Calculated properties

| Crystal | Space group | Case | Theory | Remark | Result |
|---|---|---|---|---|---|
| cubic Y2O3 | Ia-3 | Ge on Y's site next to interstitial H, charge +1, spin 1/2, on the Y site with 6 O at a mean 2.28 Å, about C1 symmetry, nucleus: O with 3 Y at 2.23 to 2.25 Å, 2.59 Å from the atom with the most spin | r²SCAN on HSE06 geometries | this charge is never the stable one; in a test radical the isotropic part was over 25% off the all-electron value | isotropic hyperfine parameter a for ¹⁷O -40.5 MHz; ¹⁷O anisotropic HFCC A_aniso (A∥ = A_iso + 2A_aniso) -12.6 MHz |
| periclase (magnesium monoxide) | - | magnesium-site vanadium, spin state with total moment 1 μB for defect charge +2 and 2 μB for defect charge +1 | HSE | - | configuration-coordinate difference ΔQ between the q = +2 and q = +1 equilibrium geometries 1.19 amu^½ Å; largest atom displacement on changing charge state, +2/+1 0.15 Å |
| Au | Fm-3m | interstitial He at the 1/2⟨110⟩ 60° dislocation, Burgers vector 1/2⟨110⟩, line along ⟨110⟩, glide plane (111), one defect per 8.7 Å of line | r²SCAN on PBEsol geometries | this method missed its lab check in other metals | binding energy to the dislocation (positive = attractive) 1.08 eV |
| SiH2Cl2(ads) → SiH2Cl(ads) + Cl(ads) on Mo3Si(110) (Si termination, Br precoverage 7.4 nm⁻²) | - | in-plane cell area 1.35 nm² | r²SCAN+rVV10//rev-vdW-DF2 | not checked against measurements | reaction energy for separately adsorbed reactants and products 1.26 eV |
| gaseous SbCl3(NHMe2) | - | name: trichloro(dimethylamine)antimony | binary-encounter-Bethe (BEB) theory on G0W0 levels//ωB97X-D3(BJ) | not checked against measurements | total electron-impact ionization cross section at 10 eV 0.0849 Å²; total electron-impact ionization cross section at 12 eV 0.952 Å²; total electron-impact ionization cross section at 15 eV 4.02 Å²; total electron-impact ionization cross section at 20 eV 9.66 Å²; total electron-impact ionization cross section at 30 eV 17.3 Å²; total electron-impact ionization cross section at 50 eV 23.1 Å² |
| GaEt3 adsorbed on bare monoclinic HfO2(001) | - | coverage 0.95 per nm², intact | r²SCAN+rVV10 | not checked against measurements; the surface is metastable, as it has a lower form | adsorption energy E_ads (negative = exothermic) -1.96 eV |
| the aqueous equilibrium [Sn(C6H4O2)(OH)2(H2O)2] + C6H6O2 ⇌ [Sn(C6H4O2)2(H2O)2] + 2 H2O | - | ligand, in any protonation state: catecholate | ωB97M-V/SMD//B3LYP-D4 with no outer waters | not checked against measurements, and ωB97M-V/SMD's mean absolute error on binding constants is 9.3 log units | log K value for the reaction at 25 °C 1.4; ΔrG° at 25 °C -8.1 kJ/mol |
| sapphire (aluminum(III) oxide) | - | defect pair of aluminum-site hafnium and an oxygen interstitial, most stable configuration of each charge state | DD-r²SCAN | not checked against measurements | ε(+/-) − Ev 4.47 eV; pressure coefficient of the energy separation from the VBM up to the (+1/-1) level -2 meV/GPa; pressure coefficient of EC − ε(+1/-1) 53 meV/GPa |
| 16-formula-unit anatase TiO2 cell containing 1 substitutional In_Ti and 1 interstitial H_i | - | most stable of the arrangements considered, mechanically free, symmetry Pm | DD-PBE0 on r²SCAN+rVV10 geometries | not checked against measurements | calculated band-gap energy 3.58 eV |
| Ca:HfO2, tetragonal P42/nmc, 3.12% cation-site substitution with 1.56% compensating and 1.56% additional uncompensated O-site vacancies | - | zero stress, one Hf31CaO62 special quasirandom structure (SQS) | r²SCAN+rVV10 | the tetragonal cell is distorted, and is tetragonal only on average | density ρ 10.287 g/cm^3; effective polar phonon wavenumber 236 cm^-1 |
| O(2×2)/Ru(0001) surface with hcp-site O at 1/4 ML coverage | - | Cl atom (bonded to Nb, and to Ru of the surface; one of 2 alike) of intact adsorbed NbCl5, coverage = 0.99/nm2 | RPBE ΔSCF on r²SCAN+rVV10 geometries | not checked against measurements | ΔEB(Cl 2p3/2) + Φ(adsorbate-free surface), relative to the average over 5 Cl bonded to Nb in gaseous NbCl5 -2.14 eV |
| Si(100)-(2×1), with one H on each dimer atom | - | band of the wag of CH2 bonded to C and N (mixed with the umbrella of CH3 bonded to C; 5 modes per cell) at the reacting site after the step Si-H* + Hf(NEt2)4 → Si-Hf(NEt2)3* + HNEt2, 1.2 nm² cell | GGA-PBEsol | not checked against measurements; the product may have lower forms | infrared intensity I⊥ (per cell, field perpendicular to the surface plane) 6.0 km/mol |
| the reaction H2O2* → OOH* + H* on Mo(110) precovered with 8.9 Cl per nm² | - | 1.12 nm² cell | harmonic transition-state theory on optB88-vdW//rev-vdW-DF2 | the same calculation in rev-vdW-DF2 missed its lab check on clean surfaces' barriers; only an estimate, as no saddle converged; may be too fast, as any rise to the separated fragments isn't counted; a reactant or product has no intact minimum | common logarithm of the reaction probability per surface collision from the gas phase at 300 °C, layer blocking not included -8.9 |
| Si3H8* + Cl* → SiH3SiH2SiH2* + HCl* on Si-terminated TaSi2(10-12) with a Cl precoverage of 7.9 per nm² | - | in-plane cell area 1.53 nm² | harmonic transition-state theory on optB88-vdW//rev-vdW-DF2 | the same calculation in rev-vdW-DF2 missed its lab check on clean surfaces' barriers; the surface itself rearranges; the layer rearranges into a lower form than its reference; an adsorbed state may be short-lived; it may split as it lands; the layer has a lower arrangement that the search missed; the barrier may be too high, as the path starts above the reactants' lowest state; the layer rearranges into a higher form than its reference, and a lower one may exist; may include a further rebuilding of the surface; may be too fast, as any rise to the separated fragments isn't counted | log10 of the forward rate constant in site⁻¹ s⁻¹ at 200 °C and unit coverages -12.0; log10 of the forward rate constant in site⁻¹ s⁻¹ at 300 °C and unit coverages -7.9; log10 of the forward rate constant in site⁻¹ s⁻¹ at 400 °C and unit coverages -5.0 |
| 4H-SiC(0001), with one OH on each top Si atom | - | recoil ejection of Si(OH) from the surface, center-of-mass impulse on Si(OH) along the outward normal, with its Si atom 2.06 Å below the highest atom and 3 Si-C bonds to the substrate, cell area 0.98 nm², T = 0 K | r²SCAN+rVV10 on r²SCAN geometries | not checked against measurements | unrelaxed removal energy of neutral Si(OH) (all atoms fixed) 10.48 eV |
| amorphous In-Ga oxide (In:Ga = 1:5) | - | O atom (bonded to 3 In and 1 Ga; 3.49 Å from the defect) at an O vacancy holding one H (charge -1; as H on metal; the missing O was bonded to 1 In and 2 Ga; nearest metals Ga at 1.7 Å, In at 1.9 Å, Ga at 2.1 Å, Ga at 3.1 Å and Ga at 3.6 Å) | HSE06 on r²SCAN geometries | such values missed their lab check; a learned potential made the glass; metals trap two of the electrons, and in HSE06 such forms are almost never as stable as charge +1 | ¹⁷O NMR quadrupolar coupling parameter C_Q 2.44 MHz |